DFT results

- indium gallium zinc oxide (P2/m, monoclinic), Cr in an interstitial position (Cr(i)), cation-ordered structure, lowest-energy configuration along the migration path: r2SCAN (remark: depends on the cell's size; a rival form or path lies close; the supercell may bias an open shell's anisotropy; not checked against measurements) lowest of the three principal elastic dipole components, charge +3, Fermi level pinned to the VBM (positive = lattice dilation) 7.6 eV, P2 (principal elastic dipole components ordered P1 ≤ P2 ≤ P3, positive = expansive), q = +3, EF = E_VBM 14.6 eV, P_max(q = +3, EF = E_VBM), largest eigenvalue of the elastic dipole tensor (positive = expansion) 55.6 eV
- hafnium zirconate (Pc, monoclinic), C in an interstitial position (C(i)), ordered alloy, at the energy minimum of the migration path: HSE06 (remark: a rival form or path lies close; not checked against measurements) lowest of the three principal elastic dipole components, charge +4, Fermi level pinned to the VBM (positive = lattice dilation) 9.0 eV, P2 (principal elastic dipole components ordered P1 ≤ P2 ≤ P3, positive = expansive), q = +4, EF = E_VBM 20.5 eV, P_max(q = +4, EF = E_VBM), largest eigenvalue of the elastic dipole tensor (positive = expansion) 28.3 eV